[HSE06-D3(BJ)//r²SCAN+rVV10 with a ωB97M-V cluster correction] 2×1-reconstructed Si(001) with rebonded SB steps, otherwise H-terminated, reaction SiHCl3(g) → SiCl3* + H* (dissociative adsorption) at the two atoms of the upper terrace's last dimer (bare Si and bare Si), 4.73 nm² slab cell (remark: not checked against measurements): reaction energy from separated reactants to product = -2.59 eV
[transition-state theory on HSE06-D3(BJ)//r²SCAN+rVV10] amorphous SiO2 surface with 1.4 free OH/nm², etch step (*O)3Si(OH) + H2O(g) → (*O)2Si(OH)2 + *OH (H2O breaking the Si-O back bond, with a neighbouring group of the surface as the proton's relay), reaction site: Si, initial bonds to O: 1.62, 1.64, 1.64 and 1.66 Å, bond broken: 1.64 Å, cell area: 1.45 nm² (remark: r2SCAN+rVV10 missed its lab check on barriers; a higher saddle may lie on the way; one patch of a glass that a learned potential made; one site of one small amorphous model; other bonds change too; the surface is metastable, as it has a lower form): log₁₀ of the barrier-crossing rate (s⁻¹ per free site) from the gas phase at 250 °C and 1 Torr = -10.1, log₁₀ of the barrier-crossing rate (s⁻¹ per free site) from the gas phase at 600 °C and 1 Torr = -5.7, log10 k (k in s⁻¹, reaction from the adsorbed state, 25 °C) = -22.6, log10 k (k in s⁻¹, reaction from the adsorbed state, 250 °C) = -7.8, log10 k (k in s⁻¹, reaction from the adsorbed state, 600 °C) = 0.0
[r²SCAN-D4//ωB97X-D3(BJ)] gas-phase EI fragmentation pathway SiFClBrI + e⁻ → SiFClBr + I⁺ + 2e⁻ (remark: not checked against measurements): thermodynamic threshold (T = 0 K) = 13.42 eV
[HSE06 on r²SCAN geometries] am-InGaZnO4, O atom (bonded to 1 Ga and 3 Zn; 3.65 Å from the defect) at interstitial H (charge -1; as a hydroxyl; nearest metals Ga at 2.6 Å, Zn at 2.6 Å, Zn at 2.7 Å, In at 3.0 Å and Ga at 3.2 Å) (remark: such values missed their lab check; a learned potential made the glass; it may ionize in a larger cell; metals trap two of the electrons, and in HSE06 such forms are almost never as stable as charge +1; includes a lasting rearrangement of the glass): ¹⁷O NMR quadrupolar coupling parameter C_Q = 2.94 MHz
[transition-state theory on RPBE with PBEsol's prefactor] isolated Ru adatom at the B-type step of Ru(0001), triangular microfacet, with every third step-edge site occupied by Cu (remark: the same calculation in r2SCAN+rVV10 missed its lab check on barriers; functionals disagree on its spin; the added element's arrangement is assumed): Γ_hop per path on the terrace at 25 °C = 1.1 s⁻¹, Γ_hop per path on the terrace at 100 °C = 350 s⁻¹, Γ_hop per path on the terrace at 250 °C = 260000 s⁻¹, Γ_hop per path on the terrace at 400 °C = 9.9e+06 s⁻¹
[rev-vdW-DF2] atomic H adsorbed on Ni-terminated δ-Ni2Si(100) (axes b < a < c) precovered with 1.9 (EtCp) per nm², simulation cell of 1.57 nm² in the surface plane: net charge of the adsorbed species by Bader analysis = -0.48 e, adsorption-induced work function change = 0.22 eV, harmonic ν_max of the adsorbate = 1431 cm-1
[HISS] monoclinic HfO2 [P21/c], Si on Hf's site, net spin 0 μB at charge 0 and 1 μB at charge -1, in a metastable form at charge 0 (remark: the host also self-traps holes; such values missed their lab check): photon energy of vertical emission on hole capture at charge -1, if radiative = 3.01 eV
[LDA on r²SCAN geometries] carborundum [No. 186], 1/3[-12-10](10-10) slip, short-spacing cut, adjacent atomic layers separated by 0.89 Å (remark: not checked against measurements): γ_us (normal and lateral relaxation) = 3920 mJ/m²
[HSE06] w-aluminium nitride, B at the Al position (B_Al), charge +1, spin 1/2, about Cs symmetry, nucleus: Al with 4 N at 1.86 to 1.88 Å, 1.88 Å from the atom with the most spin, mean of 2 alike (remark: the isotropic part lacks core polarization): ²⁷Al principal hyperfine constant A_ii (smallest in magnitude) = -25.6 MHz, intermediate-magnitude principal value of the ²⁷Al hyperfine tensor = -29.0 MHz, largest-magnitude principal value of the ²⁷Al hyperfine tensor = -29.7 MHz
[DD-r²SCAN] ordered Hf0.5Zr0.5O2 [No. 7], vacancy-Si pair (V_O–Si_Hf), ordered alloy, lowest-energy configuration for each charge state (remark: not checked against measurements): defect relaxation volume for q = 0 = 5.0 Å3, dE_f/dε for biaxial strain in the (001) plane, tension positive, q = 0 = -57 meV/%, dE_f/dε (uniaxial stress ∥ [100], tensile ε > 0, q = 0) = -40 meV/%
[optB88-vdW//r²SCAN+rVV10] Cu(111) (clean surface), reaction Hf(NMe2)4 → C8H23HfN4* + H* (by C-H scission; Hf(NMe2)4 = tetrakis(dimethylamido)hafnium) at a full inhibitor layer of 1,3-dimethylimidazol-2-ylidene (bound by IMe → C5H7N2* + ½ H2; 3.4 per nm²), less one molecule per cell,, lateral cell area: 1.48 nm² (remark: not checked against measurements; a product has no bond to the surface, and might desorb; the inhibitors move aside, over an unknown barrier): E(adsorbed products) − E(separated reactants) = 0.29 eV